Compound  Space group  System  Functional  Result
Mg3ZnAl3  P63/m, #176  Sn replacing Al, 1 in 12  DFT-LDA  electronic density of states near the Fermi level (within about 0.4 eV) 0.393 states/eV per atom
CoRh2S4  Fd-3m, #227  -  optPBE-vdW  electronic density of states near the Fermi level (within about 0.4 eV) 0.592 states/eV per atom
Mo2Ir3B5  Imm2, #44  neutral Ir vacancy (4-fold site), 50-atom cell  MS1  electronic density of states near the Fermi level (within about 0.4 eV) 0.343 states/eV per atom
NbZn  P4/nmm, #129  -  HSE03  electronic density of states near the Fermi level (within about 0.4 eV) 0.721 states/eV per atom
Ag2Cu3  Fmmm, #69  -  WC  electronic density of states near the Fermi level (within about 0.4 eV) 0.271 states/eV per atom
Mg2LaSi2  P4/mmm  neutral Si-on-Mg antisite, 40-atom cell  r²SCAN  electronic density of states near the Fermi level (within about 0.4 eV) 0.342 states/eV per atom
V11Fe  Immm, #71  -  HSE  electronic density of states near the Fermi level (within about 0.4 eV) 1.049 states/eV per atom
Ti2V3Fe  R-3m, #166  Nb replacing Ti, 25% Nb  GGA-PBEsol  electronic density of states near the Fermi level (within about 0.4 eV) 0.848 states/eV per atom
Nb2CrFe3  R-3m, #166  -  WC  electronic density of states near the Fermi level (within about 0.4 eV) 1.346 states/eV per atom
K2AuBr4  P4/mmm  -  rSCAN  electronic density of states near the Fermi level (within about 0.4 eV) 0.304 states/eV per atom
HfV6P4  P-6m2  -  BLYP  electronic density of states near the Fermi level (within about 0.4 eV) 0.865 states/eV per atom
HfCrAl4  Pmma, #51  -  r²SCAN  electronic density of states near the Fermi level (within about 0.4 eV) 0.427 states/eV per atom; spin polarization near EF -28.68 %; largest atomic spin magnetic moment 1.844 μ_B